Computed values

## Zr4NiGa (P4/mcc), at 6 GPa
AM05 results
volume per atom: 17.9 Å^3/atom